Calculated properties

LaPtAu₁₁ (C2/m) by DFT-r2SCAN => resistivity–mean free path product along the worst axis 32.1 ×10⁻¹⁶ Ω m²